Computed values

At the r²SCAN+rVV10 level, the band of the antisymmetric W-F stretch of F bonded to W (the lower in wavenumber of 2 such; one mode per cell) at the reacting site after the step O-SiMe3* + WF6 → O-WF5* + SiMe3F (earlier: SiMe3(NMe2) binds at O-H and loses NMe2 as HNMe2) on low-cristobalite SiO2(101) (single-silanol coverage: 4.9 nm⁻²) (1.6 nm² cell) (remark: the product may have lower forms) shows a mean length of the stretching bonds of 1.875 Å and a Cartesian force constant between the bond's two atoms (along the bond) of 22.3 eV/Å².